Simulation summary

Crystal, Space group, Case, Theory, Workfunction [eV]
hexagonal SnPd₂Sc(101̄0) slab, P6₃/mmc, 7.7 Å film, r²SCAN+SOC, 3.9
rhombohedral NbCaO₃(112̄0) slab, R3c, 8.3 Å film, r²SCAN+D3(BJ)-ATM, 3.0
tetragonal NbScSi(100) slab, P4/nmm, 5.8 Å film, r²SCAN, 3.7
hexagonal RhIrTa(101̄0) slab, P6₃/mmc, 3.8 Å film, HSE, 4.3